With r2SCAN, we obtain for InAlO3 (R3c, No. 161) (-3% biaxial strain parallel to (10-10), zero out-of-plane strain) a calculated direct gap E_g,dir of 3.332 eV.
Calculations on wurtzite HgS (P6_3mc, No. 186) with HSEsol yield a calculated direct gap E_g,dir of 0.355 eV. When HgS (P3121) is measured, the band gap is 2.1 eV (red form).
With GW (G0W0 from HSE06), we obtain for ZrPtS4 (P2/m, No. 10) a calculated direct gap E_g,dir of 2.149 eV.
Calculations on HfZr2S6 (C2/m) with HSE06+D3(BJ) yield a calculated direct gap E_g,dir of 1.785 eV.